* Pd$_{3}$Sr$_{2}$Ge$_{4}$Si (No. 115): r²SCAN nearest-neighbour bond length d(Pd–Ge) 2.51 Å, nearest-neighbour bond length d(Ge–Si) 2.60 Å, nearest-neighbour bond length d(Sr–Ge) 3.30 Å
* TbTl$_{2}$KCl$_{6}$ (No. 14): r²SCAN+rVV10 Bader volume averaged over K sites 20.6 Å3, Bader volume averaged over Tl sites 31.8 Å3, Bader volume averaged over Tb sites 15.4 Å3, Bader volume averaged over Cl sites 33.8 Å3
* LiNa$_{5}$Cl$_{6}$ (No. 12): r²SCAN formation energy per atom -2.08 eV per atom
* Ga$_{2}$ZnMg$_{2}$ (No. 38): r²SCAN ρλ along the worst axis 10.7 ×10⁻¹⁶ Ω m²
* AgMg$_{12}$Sc$_{3}$ (No. 123): r²SCAN atomic volume 22.1 Å³/atom
* Cs$_{3}$N$_{4}$H$_{15}$ (No. 220): r²SCAN nearest-neighbour bond length d(N–H) 1.03 Å, H–H nearest-neighbor distance 1.96 Å, nearest-neighbour bond length d(Cs–H) 3.09 Å
* ZnAu$_{2}$Pd (No. 139): r²SCAN density of states at the Fermi level with spin-orbit coupling 0.26 per eV per atom
* MgPd5Al6 (Cmmm): r²SCAN width of the energy range where the principal components of Re ε differ in sign 0.00 eV, mean imaginary part of the interband dielectric function from 800 to 2500 nm 22